Calculated properties

| Compound | Symmetry | Case | Theory | Remark | Result |
|---|---|---|---|---|---|
| MgGeTe<sub>3</sub> | Pm, monoclinic | under biaxial strain of +1.2% in the (001) plane | rev-vdW-DF2 | - | lattice constant a 10.12 Å; lattice constant b 4.379 Å; lattice constant c 13.73 Å; density 5.235 g/cm³; mean distance to the nearest neighbour 2.829 Å; shortest distance from Te to its first shell of neighbours 2.785 Å |
| ZrNbN2 | P-6m2 | +3% biaxial strain in the (0001) plane, other dimensions held | SevenNet-l3i5 (machine-learned potential) | - | energy relative to the unstrained cell 38.22 meV/atom; mean in-plane stress, positive in tension 16.69 GPa |
| Mo<sub>6</sub>PtAl | Pm-3, cubic | +2% axial strain in the [001] direction | PBEsol | - | calculated band gap 0.00 eV |
| HfZrC2 | R-3m | -1% biaxial strain in the (0001) plane | PET-MAD-S 1.6 (machine-learned potential) | without LO-TO splitting | top optical phonon 678 cm-1 |
| LiCuZr<sub>4</sub>Sb<sub>6</sub> | I-42m, tetragonal | -2% axial strain in the [110] direction | vdW-DF-cx | - | density of states within about 0.4 eV of the Fermi level 0.554 states/eV per atom; uniaxial stress, positive in tension -1.485 GPa |
| YGaAl2N4 | P3m1 | on the lattice of InGaAl2N4 | HSE03 | - | calculated band gap 2.91 eV |
| W2SSe3 | P3m1 | - | PBEsol | - | calculated band gap 0.76 eV |
| LuPb2TaO6 | R3 | - | PBEsol | - | mean electron mass 1.10 m_e |
| delafossite AgTaN2 | R-3m | - | PBEsol | - | calculated band gap 0.74 eV |
| NbVO<sub>5</sub> | Cm, monoclinic | under biaxial strain of -1.5% in the (001) plane | LAK | - | mean electron mass 1.66 m_e |
| ordered CuGa<sub>0.5</sub>Al<sub>0.5</sub>O<sub>2</sub> | P-3m1, trigonal | - | PBEsol | - | bulk modulus 175 GPa |
| Y<sub>3</sub>AlN<sub>4</sub> | R-3m, rhombohedral | - | r²SCAN | - | calculated band gap 0.78 eV |
| TiV<sub>2</sub> | Fd-3m, cubic | - | TPSS | - | energy of formation 0.10 eV/atom |
| Na<sub>3</sub>AuO<sub>3</sub> | P4<sub>2</sub>/mnm, tetragonal | - | PBEsol | - | energy of formation -1.13 eV/atom |
| TaMoSe<sub>4</sub> | Cm, monoclinic | - | LDA | - | density of states within about 0.2 eV of the Fermi level 0.537 states/eV per atom |
| ordered GaP<sub>0.5</sub>As<sub>0.5</sub> | C2, monoclinic | - | PBE | - | energy of formation -0.38 eV/atom |